## Cu2HgGeS3Te in Cm, No. 8, (010) face, film 7.9 angstroms in thickness
hybrid DFT (HSE06) results
theoretical band gap Eg: 2.1 eV